- 4H-SiC:Bi (P63mc, 1.56% of Si sites, [Bi] = 7.6×10²⁰ cm⁻³), periodic array of neutral dopants, site beside 4 C (quasi-cubic), at the undoped r2SCAN lattice, site symmetry 3m, no spin-orbit coupling: TASK on r2SCAN geometries (remark: not checked against measurements; another form is close in energy, and other methods may prefer it) calculated mean energy of the Bi s level in the gap (above the valence band edge) 2.87 eV, calculated bottom of the Bi s level in the gap (above the valence band edge) 2.46 eV, calculated top of the Bi s level in the gap (above the valence band edge) 3.09 eV, filling of the Bi s level in the gap 49 %, share on Bi of the Bi s level in the gap 31 %
- H$_2$(ads) on Ru(0001) with an initial acetylacetonate coverage of 2.5 per nm², 1.59 nm² cell, acac: acetylacetonate: optB88-vdW//rev-vdW-DF2 (remark: the same calculation in rev-vdW-DF2 missed its lab check on clean surfaces; it may split as it lands; the clean surface's cell may differ in width) change in adsorbate binding energy from the clean surface (positive = weakened, negative = strengthened) -0.02 eV